First-principles data

When the tetragonal Cu8P(100) surface (I4/mmm) (d_slab = 7.6 Å) is calculated with r2SCAN, the density of states within about 0.2 eV of the Fermi level is 0.231 states/eV per atom. We ran HSE06 on a slab model of the (001) surface of Au3Pd4 (~10 Å thick ({110} of the parent cubic lattice), outermost Pd replaced by Pt) and found that its density of states within about 0.2 eV of the Fermi level is 0.531 states/eV per atom. When the hexagonal PdHfAs(10-10) surface (P-62m) (d_slab = 11.5 Å) is calculated with r2SCAN+SOC, the density of states within about 0.2 eV of the Fermi level is 0.558 states/eV per atom. When the trigonal TiWSi2C4(11-20) surface (P3m1) (d_slab = 4.7 Å) is calculated with HSE06, the density of states within about 0.2 eV of the Fermi level is 0.102 states/eV per atom. We ran PBEsol on the (100) surface of RuNiCuAl2 (I4mm) (4.4 Å film) and found that its density of states within about 0.2 eV of the Fermi level is 0.811 states/eV per atom. We ran LDA on the tetragonal Ga3ZnY(100) surface (I4mm) (d_slab = 8.3 Å) and found that its density of states within about 0.2 eV of the Fermi level is 0.334 states/eV per atom. When the (10-10) surface of Rh2Au3Zn4 (P-3m1) (7.4 Å film) is calculated with r2SCAN+D3(BJ)+SOC (remark: doubtful), the density of states within about 0.2 eV of the Fermi level is 0.396 states/eV per atom. When the Ni3Sn-type AlLa3(0001) surface (d_slab = 13.4 Å) is calculated with WC (remark: doubtful), the density of states within about 0.2 eV of the Fermi level is 1.148 states/eV per atom.